DFT results

intermetallic Sc4IrZn3 in #123 by r2SCAN -> shear modulus 50.8 GPa, Young's modulus 130 GPa, Poisson ratio 0.28, density 6.60 g/cm³, hydrostatic bulk modulus 100 GPa, universal anisotropy index 1.0
Co7Se8 in P3121 by r2SCAN -> shear modulus 40.6 GPa, Young's modulus 106 GPa, Poisson ratio 0.30, density 7.23 g/cm³, hydrostatic bulk modulus 89.0 GPa, universal anisotropy index 0.07
hexagonal YGaO3 in #185 by r2SCAN -> shear modulus 80.1 GPa, Young's modulus 208 GPa, Poisson ratio 0.30, density 5.58 g/cm³, hydrostatic bulk modulus 170 GPa, universal anisotropy index 0.42
Ca3Ga2Ge3O12 in Ia-3d by r2SCAN -> shear modulus 81.3 GPa, Young's modulus 206 GPa, Poisson ratio 0.27, density 4.83 g/cm³, hydrostatic bulk modulus 148 GPa, universal anisotropy index 0.00; vs experiment: shear modulus = 71 GPa (garnet, single crystal, average from measured elastic constants, Brillouin scattering), Young's modulus = 186 GPa (garnet, single crystal, average from measured elastic constants, Brillouin scattering), Poisson's ratio = 0.31 (garnet, single crystal, average from measured elastic constants, Brillouin scattering), bulk modulus = 165 GPa (garnet, single crystal, from measured elastic constants, Brillouin scattering)
intermetallic Rh2TaAl in #123 by r2SCAN -> shear modulus 118 GPa, Young's modulus 304 GPa, Poisson ratio 0.29, density 11.9 g/cm³, hydrostatic bulk modulus 237 GPa, universal anisotropy index 0.19
zirconium chromium germanide (ZrCr6Ge6) in #38 by r2SCAN -> shear modulus 87.7 GPa, Young's modulus 197 GPa, Poisson ratio 0.12, density 7.09 g/cm³, hydrostatic bulk modulus 84.8 GPa, universal anisotropy index 0.14
C24H16Br4Cu2FeN8 in #2 by r²SCAN+rVV10 -> shear modulus 7.7 GPa, Young's modulus 20.6 GPa, Poisson ratio 0.33, density 2.39 g/cm³, hydrostatic bulk modulus 18.3 GPa, universal anisotropy index 2.8
intermetallic Mg3RhPt2In3 in #189 by r2SCAN -> shear modulus 22.2 GPa, Young's modulus 61.0 GPa, Poisson ratio 0.37, density 9.03 g/cm³, hydrostatic bulk modulus 56.1 GPa, universal anisotropy index 7.4
sodium beryllium oxide (Na2BeO2) in #14 by r2SCAN -> shear modulus 28.0 GPa, Young's modulus 73.1 GPa, Poisson ratio 0.30, density 2.48 g/cm³, hydrostatic bulk modulus 60.4 GPa, universal anisotropy index 0.47
RbZn2(HPO4)(PO4) in #2 by r2SCAN -> shear modulus 16.2 GPa, Young's modulus 43.2 GPa, Poisson ratio 0.33, density 3.25 g/cm³, hydrostatic bulk modulus 42.1 GPa, universal anisotropy index 0.44; vs experiment: density = 3.253 g/cm³ (single crystal, 293 K, X-ray density, single-crystal X-ray diffraction)
barium titanium nickel phosphide (BaTiNiP2) in #119 by r2SCAN -> shear modulus 40.0 GPa, Young's modulus 102 GPa, Poisson ratio 0.28, density 5.03 g/cm³, hydrostatic bulk modulus 75.0 GPa, universal anisotropy index 0.14
Cu3P2S8 in #164 by r²SCAN+rVV10 -> shear modulus 13.6 GPa, Young's modulus 33.7 GPa, Poisson ratio 0.24, density 3.11 g/cm³, hydrostatic bulk modulus 21.2 GPa, universal anisotropy index 0.41
Ba4Te3F2 in #12 by r²SCAN+rVV10 -> shear modulus 17.0 GPa, Young's modulus 44.1 GPa, Poisson ratio 0.29, density 5.33 g/cm³, hydrostatic bulk modulus 35.0 GPa, universal anisotropy index 0.81
Mn2GaS4 in Fd-3m by r2SCAN -> shear modulus 33.1 GPa, Young's modulus 87.8 GPa, Poisson ratio 0.33, density 3.84 g/cm³, hydrostatic bulk modulus 84.3 GPa, universal anisotropy index 0.87
Ta4Nb3 in R-3m by r2SCAN -> shear modulus 54.0 GPa, Young's modulus 148 GPa, Poisson ratio 0.37, density 13.2 g/cm³, hydrostatic bulk modulus 191 GPa, universal anisotropy index 0.02
intermetallic Ti2Ni2Zn in #127 by r2SCAN -> shear modulus 60.9 GPa, Young's modulus 162 GPa, Poisson ratio 0.33, density 6.81 g/cm³, hydrostatic bulk modulus 156 GPa, universal anisotropy index 0.19
double perovskite NaBa2ReO6 by r2SCAN -> shear modulus 53.5 GPa, Young's modulus 135 GPa, Poisson ratio 0.26, density 6.74 g/cm³, hydrostatic bulk modulus 93.8 GPa, universal anisotropy index 0.02
intermetallic Y3MgAu4 in #166 by r2SCAN -> shear modulus 21.5 GPa, Young's modulus 59.5 GPa, Poisson ratio 0.39, density 10.2 g/cm³, hydrostatic bulk modulus 87.1 GPa, universal anisotropy index 1.6
ScSbO3 in #15 by r2SCAN -> shear modulus 52.4 GPa, Young's modulus 127 GPa, Poisson ratio 0.21, density 5.12 g/cm³, hydrostatic bulk modulus 69.6 GPa, universal anisotropy index 0.34
strontium platinum indium silicide (SrPt2InSi) in #129 by r2SCAN -> shear modulus 28.3 GPa, Young's modulus 78.3 GPa, Poisson ratio 0.38, density 10.1 g/cm³, hydrostatic bulk modulus 109 GPa, universal anisotropy index 0.58
KClF6 in #148 by r2SCAN -> shear modulus 10.6 GPa, Young's modulus 27.0 GPa, Poisson ratio 0.27, density 2.79 g/cm³, hydrostatic bulk modulus 19.9 GPa, universal anisotropy index 0.88
Ga2Al3O8 in C2/m by r2SCAN -> shear modulus 86.6 GPa, Young's modulus 226 GPa, Poisson ratio 0.30, density 4.57 g/cm³, hydrostatic bulk modulus 191 GPa, universal anisotropy index 1.4
intermetallic La3Fe2In3 in #12 by r2SCAN -> shear modulus 24.3 GPa, Young's modulus 63.2 GPa, Poisson ratio 0.30, density 6.99 g/cm³, hydrostatic bulk modulus 50.2 GPa, universal anisotropy index 2.3
strontium copper silicide (Sr3Cu4Si4) in #71 by r2SCAN -> shear modulus 41.6 GPa, Young's modulus 105 GPa, Poisson ratio 0.26, density 4.77 g/cm³, hydrostatic bulk modulus 73.2 GPa, universal anisotropy index 0.10